transition-state theory on optB88-vdW//r2SCAN+rVV10 gives butylsilane adsorbed on model SiOCH: methylated a-SiO2, 2.8 Si-CH3 nm⁻², 1.4 OH nm⁻² (1.45 nm² cell) (remark: not checked against measurements; one patch of a glass that a learned potential made; the slab may have a lower form) an Arrhenius activation energy of molecular desorption at 250 °C of 0.72 eV, a log10 k_des (k_des in s⁻¹) for desorption of the intact molecule at 150 °C of 8.8, a log10 k_des (k_des in s⁻¹) for desorption of the intact molecule at 250 °C of 10.4, a log10 k_des (k_des in s⁻¹) for desorption of the intact molecule at 350 °C of 11.5 and a log10 k_des (k_des in s⁻¹) for desorption of the intact molecule at 450 °C of 12.3.
transition-state theory on HSE06-D3(BJ)//r2SCAN+rVV10 predicts that tetrakis(dimethylamido)hafnium adsorbed on a full inhibitor layer of butylamine (bound by BuNH2 → C4H11N*; 1.7 per nm²) on amorphous Si3N4, surface groups: 4.3 NH2/nm² + 4.3 NH/nm² (1.16 nm² cell) (remark: not checked against measurements; one patch of a glass that a learned potential made; the reference layer relaxed to a lower form; the slab has a lower form; with estimated vibrations) has an Arrhenius activation energy of molecular desorption at 250 °C of 1.16 eV, a log10 k_des (k_des in s⁻¹) for desorption of the intact molecule at 150 °C of 10.2 and a log10 k_des (k_des in s⁻¹) for desorption of the intact molecule at 250 °C of 12.8.
transition-state theory on r2SCAN+rVV10 predicts that (cyclopentadienyl)trimethoxohafnium adsorbed on a full inhibitor layer of aniline (bound by aniline → C6H6N* + ½ H2; 1.9 per nm²) on clean Ru(0001) (1.57 nm² cell) (remark: not checked against measurements; with estimated vibrations) has an Arrhenius activation energy of molecular desorption at 250 °C of 1.27 eV, a base-10 logarithm of the Arrhenius A factor for non-dissociative desorption in s⁻¹ at 250 °C of 23.1, a log10 k_des (k_des in s⁻¹) for desorption of the intact molecule at 150 °C of 7.9, a log10 k_des (k_des in s⁻¹) for desorption of the intact molecule at 250 °C of 10.9 and a log10 k_des (k_des in s⁻¹) for desorption of the intact molecule at 350 °C of 12.8.